N vacancy close to the SiO<sub>2</sub>/GaN interface for the two polar orientations of GaN, 1.3 Å inside GaN from its Ga-polar (0001) interface with SiO<sub>2</sub> (interface 1), bonded to 4 Ga
functional: HSE06 hybrid DFT
remark: one site in one model; one charge is only metastable; this method missed its lab check
transition level above valence band of GaN (-2/-3): 4.22 eV
transition level below conduction band of GaN (-2/-3): -1.01 eV
transition level above valence band of amorphous SiO2 (-2/-3): 5.25 eV
transition level below conduction band of amorphous SiO2 (-2/-3): 2.22 eV

outward diffusion of H at the Ni/Si-terminated NiSi(010) surface, axes b < a < c, 1.7 H atoms/nm², from its most stable site 2.15 to 4.3 Å deep to that up to 2.15 Å deep
functional: rev-vdW-DF2
remark: not checked against measurements
overall barrier (without zero-point energy): 0.16 eV
zero-point correction to the barrier: 0 eV
rate prefactor (300 °C): 1e+13 s⁻¹

wurtzite GaN (#186), Sr-on-Ga substitution (Sr<sub>Ga</sub>), most favourable atomic arrangement for each defect charge
functional: HSE06 hybrid DFT
remark: not checked against measurements
lowest principal value of the elastic dipole (positive if it expands the crystal) (charge -1, Fermi level at the valence band top): 18.5 eV
middle principal value of the elastic dipole (positive if it expands the crystal) (charge -1, Fermi level at the valence band top): 19.8 eV
highest principal value of the elastic dipole (positive if it expands the crystal) (charge -1, Fermi level at the valence band top): 19.8 eV

R-stacked bilayer MoSe<sub>2</sub> sliding from the AbA BcB to the AbA CaC configuration, stacking listed bottom to top, anions in uppercase
functional: DFT-LDA
remark: not checked against measurements
lattice constant (fixed at the lone layer's): 3.244 Å
change in the electrostatic potential step (vacuum above minus below): 139.3 mV
switchable 2D polarization (half the magnitude of the change in the vertical dipole per area): 0.617 pC/m
sliding barrier: 20.42 meV per unit cell
sliding barrier per area: 2.241 meV/Å²
peak interlayer shear stress: 613 MPa

Al–O bond cleavage in the Al silicate cluster model [Al(OH)<sub>3</sub>-OSi(OH)<sub>3</sub>]⁻ by OH⁻ in aqueous solution, 3 extra explicit H2O, [etchant] = 1 M, hydrolysis pathway
functional: ωB97M-V/SMD//B3LYP-D4
remark: this method missed its lab check; continuum solvation is poor at so high a charge; the metal has fewer neighbors than in many solids, so may react far more easily than its film; the metal may hold too few waters; ωB97M-V's barriers on metals are below measured ones; forms with a further bridge, which can be much lower, were left out
Gibbs energy barrier at 25 °C (largest rise from the reactants or any minimum reached first): 39.0 kJ/mol
log10 of the Eyring rate per bond in s⁻¹ (25 °C, 1 mol/L of etchant): 6.0

zinc-blende InSb (F-43m), interstitial As
functional: r2SCAN+rVV10 with HSE06 band edges + a hydrogenic model with r2SCAN's band mass
remark: an unsure finite-size correction; a lower state may be missing; spin-orbit coupling matters here, and is left out; this method missed its lab check
transition level above valence band (+1/0): 0.36 eV
transition level below conduction band (+1/0): 0.00 eV

aqueous-phase [Mn(HO<sub>2</sub>)<sub>2</sub>(H<sub>2</sub>O)<sub>4</sub>]+, octahedral, quintet, ligand bound by 2 O, protonated at O ×2; ligand, in any protonation state: peroxide
functional: B3LYP-D4/C-PCM with 12 explicit outer waters
mean bond length from Mn to the ligand's O: 1.897 Å
mean bond length from Mn to water: 2.164 Å
number of hydrogen bonds donated to the outer waters: 8
number of hydrogen bonds accepted from the outer waters: 5

amorphous oxide with a metal composition of In:Ga:Zn = 2:2:1, hydroxyl's H at interstitial H (charge -1; with two electrons trapped on metals)
functional: r2SCAN meta-GGA
remark: such values missed their lab check, which had only other elements; a learned potential made the glass; some sites may ionize in a larger cell; some sites aren't minima in HSE06; some sites include a lasting rearrangement of the glass; most sites are probably less stable than at charge +1
size of the quadrupole coupling C_Q of ²H (mean over 32 sites): 0.236 MHz
size of the quadrupole coupling C_Q of ²H (lowest of 32 sites): 0.116 MHz
size of the quadrupole coupling C_Q of ²H (highest of 32 sites): 0.310 MHz
scatter (1σ) of the size of the quadrupole coupling C_Q of ²H (over 32 sites): 0.043 MHz
size of the quadrupole coupling C_Q of ²H (mean over the 4 sites where its O is bonded to 2 In): 0.245 MHz
size of the quadrupole coupling C_Q of ²H (mean over the 4 sites where its O is bonded to 2 In and 1 Ga): 0.249 MHz

amorphous Al2O3 with 7.2 OH per nm², PH3 adsorbed, 1.11 nm² cell, gas at 10 Pa
functional: transition-state theory on HSE06-D3(BJ)//r2SCAN+rVV10
remark: not checked against measurements; includes a surface proton's move; one patch of a glass that a learned potential made; the slab has a lower form
log10 of the equilibrium fractional coverage by the intact molecule, ignoring reactions (250 °C): -5.7

amorphous In-Ga-Zn oxide (In:Ga:Zn = 4:2:3), In atom (bonded to 6 O; to 7 O without the defect; 3.45 Å from the defect) at an O vacancy (charge 0; the missing O was bonded to 2 In and 2 Zn; nearest metals In at 2.1 Å, Zn at 2.1 Å, Zn at 2.6 Å, In at 3.2 Å and In at 3.5 Å)
functional: r2SCAN meta-GGA
remark: not checked against measurements; a learned potential made the glass; it may ionize in a larger cell; includes a lasting rearrangement of the glass; with the core hole its sign may differ
initial-state In 1s binding-energy shift (relative to its element's mean in the defect-free film): 0.56 eV
initial-state In 1s binding-energy shift (relative to the same atom without the defect): -0.14 eV

In<sub>2</sub>O<sub>3</sub> in the amorphous phase, O atom (neighbours In at 2.09 Å (which has 4 O), In at 2.12 Å (5 O), In at 2.20 Å (7 O), In at 2.54 Å (5 O); 2.68 Å from the defect) at interstitial H (charge -1; as H on metal; nearest metals In at 1.9 Å, In at 1.9 Å, In at 2.7 Å, In at 2.7 Å and In at 3.4 Å)
functional: r2SCAN meta-GGA
remark: not checked against measurements; a learned potential made the glass; usually not the lowest form at this charge; includes a lasting rearrangement of the glass; without the cell's charged background, about 0.2 eV higher per unit of positive charge; with the core hole its sign may differ
initial-state O 1s binding-energy shift (relative to its element's mean in the defect-free film): 0.04 eV
initial-state O 1s binding-energy shift (relative to the same atom without the defect): 0.19 eV

polar orthorhombic (Pca21) ZrO2 with Al on 6.25% of the cation sites and compensating vacancies on 1.56% of the O sites, (001) film at +2% biaxial strain, one quasi-random Zr30Al2O63 cell
functional: r2SCAN+rVV10
remark: not checked against measurements; the polar phase is strongly distorted
mean static permittivity (at fixed strain): 29.9
static permittivity normal to the film (at fixed strain): 35.0
mean optical permittivity: 4.92
static permittivity along the long axis a (at fixed strain): 21.6
static permittivity along b (at fixed strain): 33.1
static permittivity along the polar axis c (at fixed strain): 35.0

(3-aminopropyl)triethoxysilane adsorbed on Ru(0001), with a full layer of H in fcc hollows, coverage 0.63 per nm², intact
functional: rev-vdW-DF2
remark: at best metastable, as a reacted form is lower in r2SCAN+rVV10
shortest bond from adsorbate N to surface Ru: 2.37 Å

the gas-phase abstraction SiBr4 + H → SiBr3 + HBr
functional: PBE0-D3(BJ)//ωB97X-D3(BJ)
reaction enthalpy at 298 K: 3.0 kJ/mol

YNiSn (Pnma), r2SCAN structure, axes b < a < c
functional: r2SCAN with spin–orbit coupling
mean Fermi velocity: 4.41 ×10⁵ m/s

F⁻ formation from gas-phase RuF by electron attachment with loss of atomic Ru
functional: B2GP-PLYP-D3(BJ)//ωB97X-D3(BJ)
remark: not checked against measurements; includes a large, rough spin-orbit shift; an atom's spin-orbit lowering may be too small
thermochemical threshold energy at 0 K: 0.91 eV

AlCl3 adsorbate on a bare m-ZrO2(-111) slab, 0.75 intact molecules per nm²
functional: HSE06-D3//r2SCAN+rVV10
remark: not checked against measurements; counts from the monomer, though the vapour can be largely dimers; at best metastable, as a reacted form is lower in r2SCAN+rVV10
adsorption energy (negative if bound): -3.73 eV

amorphous oxide of Ga and Zn in the atomic ratio 1:1, Ga atom (neighbours O at 1.83 and 1.89 Å; H at 1.56 Å; nearest metal Zn at 2.54 Å; 1.56 Å from the defect) with the most spin in its sphere at an O vacancy holding one H (charge 0; as H on metal; the missing O was bonded to 1 Ga and 2 Zn; nearest metals Ga at 1.6 Å, Zn at 1.7 Å, Zn at 2.3 Å, Ga at 3.2 Å and Ga at 3.4 Å)
functional: HSE06 on r2SCAN geometries
remark: a learned potential made the glass; this form is never the stable one in HSE06
net s spin on the atom (in its PAW sphere): 0.040 electrons
net p spin on the atom (in its PAW sphere): 0.123 electrons
net d spin on the atom (in its PAW sphere): 0.014 electrons

H_i defect in an MIM stack, Mo(110)/a-Al<sub>2</sub>O<sub>3</sub>/Mo(110), interface 1, 1.3 Å from the electrode's surface plane, 8.9×10¹³ /cm²
functional: LAK
remark: one site in one model; only its sign was checked against measurements
shift of the electron barrier (positive if the effective work function rises): 0.01 eV

InN (#186), (a+c)-type threading dislocation, Burgers vector 1/3⟨11-23⟩, line along [0001], glide plane (1-100), core structure: 5/7 ring, dipole array with cores 21 Å apart
functional: r2SCAN meta-GGA
remark: the same calculation in HSE06 missed its lab check; the cell has little or no gap, so it may not be converged; bands overlap or are partly filled
highest filled level above the bulk valence band (with a bulk gap of 0.08 eV): 0.47 eV
lowest empty level above the bulk valence band (with a bulk gap of 0.08 eV): 0.45 eV

amorphous oxide with a metal composition of In:Ga:Zn = 1:2:1, O atom (bonded to 1 In and 2 Ga; 3.13 Å from the defect) at an O vacancy holding one H (charge +1; as H on metal; the missing O was bonded to 3 In and 1 Ga; nearest metals In at 1.9 Å, In at 2.5 Å, In at 2.6 Å, Ga at 2.7 Å and Zn at 3.0 Å)
functional: HSE06 on r2SCAN geometries
remark: such values missed their lab check; a learned potential made the glass; includes a lasting rearrangement of the glass
quadrupole coupling C_Q of ¹⁷O: 5.51 MHz

AlN(0001) surface terminated by NH<sub>2</sub> on three quarters of the top Al and by NH<sub>3</sub> on the remaining quarter, butanethiol adsorbed, 1.00 nm² supercell, gas pressure 10 Pa
functional: transition-state theory on HSE06-D3(BJ)//r2SCAN+rVV10
remark: not checked against measurements; the polar slab has an unscreened field
log10 of the equilibrium fractional coverage by the intact molecule, ignoring reactions (250 °C): -8.2

Cs4Au7Sn2 (R-3m), r2SCAN structure
functional: HSE06 + Boltzmann transport with a constant mean free path
remark: the same calculation in r2SCAN missed its lab check
apparent carrier density from the size of the mean Hall coefficient at 295 K: 0.486 ×10²² cm⁻³
Hall mobility at 295 K per nm of mean free path: 2.44 cm²/(V s)

single Ru adatom on the W(110) surface alloy with 25 at.% Si in the outermost layer
functional: DFT (PBEsol)
remark: not checked against measurements; the added element's arrangement is assumed
hopping diffusion barrier in the easiest direction: 1.130 eV
barrier for exchange with a surface atom: 0.541 eV

clean RuAl(110), Cl atom (bonded to P, and to Ru of the surface) of intact adsorbed PCl3, adsorbed at a surface density of 1.00 × 10¹⁴ per cm²
functional: r2SCAN+rVV10
remark: at best metastable, as a reacted form is lower
bond length Cl-P: 2.25 Å
bond length Cl-Ru (to the surface): 2.46 Å
height above the adsorbate-free surface's top heavy atom: 2.5 Å

the gas-phase dissociative ionization e⁻ + Ru(CO)2(CNMe) → Ru(CO)2⁺ + CNMe + 2 e⁻, CNMe: methyl isocyanide
functional: ωB97M-V//ωB97X-D3(BJ)
remark: not checked against measurements; unsure, as CCSD(T) disagrees
thermochemical threshold energy at 0 K: 8.97 eV

β-Si<sub>3</sub>N<sub>4</sub>, B-on-Si substitution (B<sub>Si</sub>), -1 charge state, 1 × 10²⁰ defects per cm³, excluding phonon scattering by free carriers
functional: PBEsol (partly with r2SCAN force constants) + T-matrix and Boltzmann transport
remark: the same calculation in r2SCAN missed its lab check on dopants that give free carriers; the defect's scattering is probably a little low; this method makes the pure crystal's conductivity far too high
mean phonon-defect scattering rate (2 THz): 0.12 ns⁻¹
mean phonon-defect scattering rate (3 THz): 0.87 ns⁻¹
mean phonon-defect scattering rate (4 THz): 1.7 ns⁻¹
mean phonon-defect scattering rate (6 THz): 8.6 ns⁻¹
mean phonon-defect scattering rate (8 THz): 34 ns⁻¹
mean phonon-defect scattering rate (12 THz): 60 ns⁻¹

a-In-Ga-Zn-O (In:Ga:Zn = 2:3:1) containing an O_i defect, site forming a peroxide in charge state 0, one O bonded to two In (2.13 and 2.19 Å), the other to Ga (2.00 Å) and Zn (2.01 Å)
functional: r2SCAN meta-GGA
remark: a learned potential made the glass; not checked against measurements, and a related check on crystals missed; a single hole may be bound too weakly; one site in one model
transition level below conduction band (0/-1): 0.24 eV
transition level below conduction band (-1/-2): 1.20 eV
transition level above valence band (0/-1): 1.32 eV
transition level above valence band (-1/-2): 0.36 eV

an adlayer of AlCl on Al-terminated Al3Ti(110), 1.4 nm² cell
functional: rev-vdW-DF2
work function (0.7 per nm²): 4.56 eV
mean Bader charge per adsorbate (0.7 per nm²): -0.25 e
work function (2.9 per nm²): 4.89 eV
mean Bader charge per adsorbate (2.9 per nm²): -0.25 e
work function (5.7 per nm²): 4.45 eV
mean Bader charge per adsorbate (5.7 per nm²): -0.28 e

reduced-density amorphous InGaZnO<sub>4</sub> (ρ = 4.75 g cm⁻³), O atom (bonded to 3 In at 2.08 to 2.11 Å), defect-free, melt-quenched sample 6
functional: r2SCAN meta-GGA
remark: such values missed their lab check; a learned potential made the glass
quadrupole coupling C_Q of ¹⁷O: 4.30 MHz
field-gradient asymmetry η: 0.18

gaseous OsBr3⁻, quintet, anion of: osmium tribromide
functional: ωB97X-D3(BJ)
zero-point energy: 0.048 eV

Al-terminated θ-CuAl<sub>2</sub>(001) with one Cu atom 1.0 Å below the surface replaced by Ru
functional: BEEF-vdW on rescaled rev-vdW-DF2 geometries
remark: the same calculation in rev-vdW-DF2 missed its lab check on pure metals
substitution energy (Ru taken from solid Ru, Cu returned to solid Cu): -1.17 eV
segregation energy (from the like site 3.5 Å deep, negative if this site is favored): -0.13 eV